According to HSEsol, Cu4HfTe4 (space group #121) has a heat of formation of -0.4 eV atom⁻¹. At the PBEsol level, CaY2O2 (space group #139) shows a heat of formation of -2.4 eV atom⁻¹. At the HSE06 level, Ca2TmSbO6 (space group #148) (remark: 4f moments left out) shows a magnetic moment per atom of 0.0 μ_B/atom. At the r2SCAN level, Fe5IrSi2 (space group R3m) shows an average volume per atom of 12 Å^3/atom. At the time-dependent LDA level, K3LiIrO4 (space group #15) shows a main peak position of the TDDFT energy-loss function of 30.3 eV. According to r2SCAN, In3PTe3 (space group Pmn21) has a shear modulus of 17 GPa and an elastic modulus (E) of 43 GPa. According to r2SCAN, cubic double perovskite Ba2YMoO6 has a density ρ of 6.23 g/cc, a decomposition energy (negative if stable) of -19 meV per atom, an E_coh per atom of 6.16 eV atom⁻¹ and a DOS at the Fermi level of 0.29 per eV per atom. At the Boltzmann equation in r2SCAN+U+rVV10, with Mo's mass set to 300 level, VMoO5 (space group #85) (temperature: 300, mass of: Mo, mass: 300.0) shows an average frequency-normalised phonon broadening at 300 K from Boltzmann transport in r2SCAN+U with a modified mass for one element of 1.93 %, a relative coherence contribution to the lattice thermal conductivity at 300 K (BTE, r2SCAN+U, mass of one element modified) of 5.67 %, a τ_4ph⁻¹/τ_tot⁻¹ of heat-carrying modes (300 K, BTE, r²SCAN+U, modified mass for one element) of 7.1 % and a Λ50 at 300 K (phonon BTE, r2SCAN+U, mass of one element changed) of 39.6 nm. According to r2SCAN, Sr2Rh12Bi7 (space group #174) has a density ρ of 11.41 g/cc, a decomposition energy (negative if stable) of 86 meV per atom, an E_coh per atom of 4.24 eV atom⁻¹ and a DOS at the Fermi level of 0.70 per eV per atom. According to r2SCANh, V3MoO6 (space group #146) has a heat of formation of -2.6 eV atom⁻¹. According to phonons alone in r2SCAN, at 300 K, YZrNi2 (space group #38) (spin-orbit: if heavy) has a ρph(300 K) from r2SCAN with any SOC correction of 38.20 μΩ-cm and a r2SCAN electron mean free path at 300 K, including any spin-orbit correction of 3.6 nm. At the r2SCAN level, MgZn4O5 (space group #156) shows a heat of formation of -1.9 eV atom⁻¹.